Simulation summary

| Compound | Symmetry | System | Theory | Remark | Formation energy [eV] |
|---|---|---|---|---|---|
| YGa<sub>6</sub>AlN<sub>8</sub> | P-42m | neutral aluminum interstitial (Al<sub>i</sub>), 32-atom host supercell, chemical potentials taken from the elemental phases | HSE06 hybrid DFT | doubtful: it includes the strain energy of another functional's geometry | 4.02 |